DFT results

InAl₅As₄Sb₂ (space group #156) by r2SCAN meta-GGA => elastic modulus C44 28.41 GPa, ν_H 0.269, empirical Vickers hardness estimate 5.261 GPa, isotropic aggregate V_P 5.094 km s⁻¹, isotropic aggregate V_S 2.863 km s⁻¹, Debye temperature from elastic constants 320.9 K
NaBaAs (space group #189) by SevenNet-0 (machine-learned potential) => elastic modulus C44 14.68 GPa, ν_H 0.306, isotropic aggregate V_P 3.125 km s⁻¹, isotropic aggregate V_S 1.652 km s⁻¹, Debye temperature from elastic constants 174.8 K
NaCaLuF₆ (space group #143) by PET-MAD-S 1.6 (machine-learned potential) => elastic modulus C44 53.57 GPa, ν_H 0.264, isotropic aggregate V_P 5.238 km s⁻¹, isotropic aggregate V_S 2.964 km s⁻¹, Debye temperature from elastic constants 431.3 K
MoAg₄ (space group #87) by EAM (force field) => elastic modulus C44 50.27 GPa, ν_H 0.357, isotropic aggregate V_P 3.804 km s⁻¹, isotropic aggregate V_S 1.795 km s⁻¹, Debye temperature from elastic constants 233.0 K
Ti₄CuNi (space group #123) by EAM (force field) (remark: doubtful: it relaxed to a cell whose proportions differ from the given one's by over 8%) => elastic modulus C44 79.01 GPa, ν_H 0.353, isotropic aggregate V_P 5.414 km s⁻¹, isotropic aggregate V_S 2.578 km s⁻¹, Debye temperature from elastic constants 346.0 K
BaCoCu₂ (space group #166) by PET-OMat-S (machine-learned potential) => elastic modulus C44 5.21 GPa, ν_H 0.342
LuZnSn₂ (space group #129) by PET-OMAD-S (machine-learned potential) => elastic modulus C44 36.58 GPa, ν_H 0.316, isotropic aggregate V_P 3.548 km s⁻¹, isotropic aggregate V_S 1.842 km s⁻¹, Debye temperature from elastic constants 219.9 K
Co₄NiCu₃ (space group #166) by EAM (force field) => elastic modulus C44 56.13 GPa, ν_H 0.318, isotropic aggregate V_P 5.254 km s⁻¹, isotropic aggregate V_S 2.716 km s⁻¹, Debye temperature from elastic constants 403.0 K